crystal, space group, system, method, indium-115 quadrupole coupling constant eQV_zz/h [MHz], spin density integrated over the atom's Voronoi cell [electrons]
c-indium oxide, -, "Al incorporated on the In sublattice (Al_In), charge +1, spin 1/2, on the In site with 6 O at a mean 2.19 Å, about C2 symmetry, nucleus: In with 5 O at 2.11 to 2.19 Å, 2.53 Å from the atom with the most spin, mean of 2 alike", PBEsol on HSE06 geometries, -128, 0.004
IGZO, P2/m, "Mn incorporated on the Ga sublattice (Mn_Ga), Ga and Zn ordered in rows, charge 0, spin 2, about Cs symmetry, nucleus: In with 6 O at 2.15 to 2.27 Å, 3.66 Å from the atom with the most spin", DD-PBE0 on HSE06 geometries, 216, 0.002